First-principles data

| crystal | system | theory | smallest Wiberg bond order among the Sc–F bonds | greatest Wiberg index W(Sc–F) | WBI(Sc–OH₂) |
|---|---|---|---|---|---|
| [ScF$_5$(H$_2$O)]²⁻ dissolved in water | geometry: octahedral, multiplicity: 1 | ωB97M-V/SMD//B3LYP-D4 with no outer waters | 0.49 | 0.56 | 0.23 |